ordered Sn0.2Si0.8 (C2/c), silicon-site arsenic (As_Si) (site 2 of 4), sublattice concentration 1/24 by GGA-PBEsol (remark: doubtful) → substitution energy 0.11 eV
L21 MnCo2Al, cobalt-site ruthenium (Ru_Co), sublattice concentration 1/16 by GGA-PBEsol → substitution energy 0.23 eV
B-diniobium pentoxide (C2/c), niobium-site vanadium, sublattice concentration 1/8 by r2SCAN+D3(BJ)-ATM → substitution energy 1.78 eV
C15 TiCo2 (Fd-3m), In substituting for Ti, 1 in 8 by LDA (remark: doubtful: it includes the strain energy of another functional's geometry) → substitution energy 1.04 eV
PdPt2NiGe2 (P3m1), platinum-site gold (Au_Pt) (next to 4 Ge, 3 Pd and 3 Pt), sublattice concentration 1/12 by r²SCAN → substitution energy 0.99 eV
V5Sb4 (I4/m), Mo substituting for V (12-fold site), 1 in 15 by OFR2 (remark: doubtful: it includes the strain energy of another functional's geometry) → substitution energy 0.05 eV
Ta3B4 (Immm), tantalum-site lead (Pb_Ta) (7-fold site), sublattice concentration 1/15 by MACE-MPA-0 (machine-learned potential) → substitution energy 6.22 eV
reidite (zirconium(IV) silicate) (I41/a), zirconium-site lithium (Li_Zr), sublattice concentration 1/8 by HSE (remark: doubtful: it includes the strain energy of another functional's geometry) → substitution energy 13.66 eV
NbSn4S8Se2 (P-3m1), selenium-site bromine (Br_Se), sublattice concentration 1/6 by MACE-MPA-0 (machine-learned potential) (remark: doubtful: it includes the strain energy of another functional's geometry) → substitution energy -0.62 eV
tetragonal SrTiO3 (I4/mcm), Ca substituting for Ti, 1 in 8 by r2SCAN+rVV10 → substitution energy 7.43 eV
Ge8SSe3Te4 (Pm), As substituting for Te (site 4 of 4), 1 in 8 by MACE-MPA-0 (machine-learned potential) (remark: doubtful: it includes the strain energy of another functional's geometry) → substitution energy 0.63 eV
AgCu8In3 (P3m1), Ge substituting for In (next to 3 Ag, 12 Cu and 1 In), 1 in 9 by vdW-DF2 (remark: doubtful: it includes the strain energy of another functional's geometry) → substitution energy 0.44 eV
ordered Hf0.5Zr0.5NbN2 (P3m1), niobium-site bismuth (Bi_Nb) (site 1 of 2), sublattice concentration 1/8 by GGA-PBEsol → substitution energy 6.23 eV
HfIrCuAl (F-43m), hafnium-site zirconium (Zr_Hf), sublattice concentration 1/8 by HSE → substitution energy 0.01 eV
ordered Ge0.5Si0.5O2 (Cmmm), oxygen-site phosphorus (P_O) (next to 2 Ge and 1 Si), sublattice concentration 1/32 by r2SCAN+rVV10 → substitution energy 9.13 eV
CuHgSeBr (Pmma), Sb substituting for Hg (site 2 of 2), 1 in 8 by r²SCAN → substitution energy 1.92 eV